* beta-InSe [P63/mmc], Sc substituting for In, 1 in 16: rVV10 energy of substitution -1.5 eV